DFT results

Sc6ZrS8 (Fm-3m), Se substituting for S (6-fold site), 1 in 32 by PBEsol -> average DOS within approximately ±0.4 eV of the Fermi level 0.500 states/eV per atom
TiP4 (Cmmm) by optB88-vdW -> average DOS within approximately ±0.4 eV of the Fermi level 0.433 states/eV per atom